Calculated properties

Formula  Symmetry  Functional  Remark  Magnetic moment per atom [μB per atom]
ordered Na₀.₅Li₀.₅HfGe  P4̄m2  PBE  -  0.00
Rb₂SiP₂  Ibam  r2SCAN+rVV10  -  0.00
Pt₅Si₂  I4/mcm  r²SCAN  -  0.00
TiP₂  Pnma  r²SCAN  -  0.00
Ni₄GaGe₃  R3  r²SCAN  -  0.00
ScCu₂  I4/mmm  r²SCAN  -  0.00
AcB4O6N  Pmn21  r²SCAN  -  0.00
PbZrO3  Ima2  PBEsol  -  0.00
Rh₂GeTe  P2₁/c  PBEsol  -  0.00
CsLiCdS2  I-4m2  r2SCAN+rVV10  -  0.00
ZnTe  F-43m  r2SCAN+D4  -  0.00
wittichenite BiCu₃S₃  -  r2SCAN+rVV10  -  0.00
ordered BSe₀.₅S₀.₅  R3m  rev-vdW-DF2  -  0.00
La₂Zr₂O₇ pyrochlore  -  r²SCAN  -  0.00
YO  Fm3̄m  r²SCAN  -  0.00
LuRu₄B₄  I4₁/acd  r²SCAN  -  0.00
CeCuPb  P6₃mc  r²SCAN  -  0.00
Po2O3(SO4)  Pmn21  r²SCAN  -  0.00
alpha-NaVO₃  -  r²SCAN  -  0.00
Ca7Ag4Si4  P-43m  r²SCAN  -  0.00
BiMoO₄Cl  C2/m  HSE06+D3  -  0.00
Tl2CuAlS3  Cm  r2SCAN+rVV10  -  0.00
Sr₅NiPd₃Cu  Cmc2₁  r²SCAN  -  0.00
Li₂CN₂  I4/mmm  r2SCAN+rVV10  -  0.00
Sr3MgNb2O9  P-3c1  r²SCAN  -  0.00
PbMgO3  R-3  r2SCAN+rVV10  -  0.00
HgAlF₅  C2/c  r²SCAN  -  0.00
Mg3Ga2AlB6  P3m1  r²SCAN  -  0.00
MgAlF₅  C2/c  r²SCAN  -  0.00
La₃SnCN  P4mm  r²SCAN  -  0.00
Er2Ru2Pb  Cmmm  PBEsol  4f moments left out  0.00
Pd6P  I4/mmm  r²SCAN  -  0.00